hybrid DFT (HSE06) predicts that RaTiO₃ [#221] has a calculated minimum direct band gap of 3.04 eV.